Task: estimate the HSE12s result for MnVSe3 (space group P21/m) (+2.25% biaxial strain in the (001) plane, other dimensions held).
Answer: calculated energy gap 0.00 eV

Task: estimate the LDA+SOC result for Ag3NbS2Se2 (space group Cmm2).
Answer: calculated energy gap 1.37 eV